First-principles data

SevenNet-l3i5 (machine-learned potential) gives Sr3Ta2TiO9 in P-3m1 (under uniaxial strain of -2.4% in the [11-20] direction) a volume per atom of 13.0 A^3/atom. DFT (PBEsol) predicts that CaEuFe4Si4 in Cmmm has a volume per atom of 15.0 A^3/atom. PET-MAD-S 1.6+D3(BJ) (machine-learned potential) gives AuAgCl6 in P312 (external pressure of 0.5 GPa) a volume per atom of 22.9 A^3/atom. DFT (PBEsol) predicts that Ta2TiSiC4 in P3m1 ((10-10) in-plane biaxial strain of -2%) has a volume per atom of 12.4 A^3/atom. DFT (PBEsol) predicts that CoNiP in P4/nmm ((100) in-plane biaxial strain of +3%) has a volume per atom of 10.8 A^3/atom. PET-OMAD-S (machine-learned potential) predicts that ZrRhAl5 in P4/mmm has a volume per atom of 16.6 A^3/atom. r2SCAN meta-GGA gives HfZr3Ti4Ge4 in Amm2 a volume per atom of 18.0 A^3/atom. MACE-MPA-0 (machine-learned potential) gives Ba3CaO4 in Cmmm a volume per atom of 19.9 A^3/atom. DFT (PBEsol) gives Al3NbMo4 in P4/mmm ((100) in-plane biaxial strain of -0.5%) a volume per atom of 15.4 A^3/atom. HSE06 hybrid DFT gives Sc2SbPO6 in R3m a volume per atom of 14.7 A^3/atom. r2SCAN meta-GGA gives VNbWRu3 in P4mm a volume per atom of 14.7 A^3/atom. r2SCAN meta-GGA predicts that BaSiSb2O8 in C2/m has a volume per atom of 14.6 A^3/atom. r2SCAN meta-GGA gives Cu2ZnGeS3Te in P1 (at 2 GPa) a volume per atom of 20.0 A^3/atom. DFT-LDA gives TaAu5 in P4/mmm (under uniaxial strain of -1.5% in the [100] direction) a volume per atom of 16.5 A^3/atom. DFT (PBEsol) gives Ru3Rh4Co in Amm2 a volume per atom of 13.1 A^3/atom. PET-OMAD-S+D3(BJ) (machine-learned potential) predicts that SrAg2SnS4 in I222 (under uniaxial strain of -1.6% in the [010] direction) has a volume per atom of 21.7 A^3/atom.